{"compound": "uncovered (110) face of molybdenum", "system": "surface Mo atom (bonded to H and 10 Mo, and to C and Al of the adsorbate; 0.2 Å above the adsorbate-free surface's top heavy atom) beside intact adsorbed AlMe2(OiPr), adsorption density 0.89 nm⁻²", "method": "r2SCAN+rVV10", "remark": "at best metastable, as a reacted form is lower", "Mo–H bond length [Å]": 2.15, "shortest Mo-Mo bond distance [Å]": 2.70, "max. Mo-Mo bond distance [Å]": 3.22, "length of the Mo-C bond to the adsorbed species [Å]": 2.42, "length of the Mo-Al bond to the adsorbed species [Å]": 2.84}